Ba₃HfZrTiO₉ (P3m1, no. 156), +1% biaxial strain in the (0001) plane by vdW-DF2 -> energy relative to the unstrained cell 2.576 meV/atom, mean in-plane stress, positive in tension 2.972 GPa